First-principles data

With r2SCAN meta-GGA, we obtain for CaNb2O6 (C2/m) an average distance between Nb and its 5 nearest neighbours of 1.973 angstrom. With DFT-LDA, we obtain for Au2CrO2 (P-3m1, #164) ((0001) in-plane biaxial strain of +0.5%) an electron spin polarization in an energy window around EF of 87.41 % and a maximum local spin moment of 2.512 μB.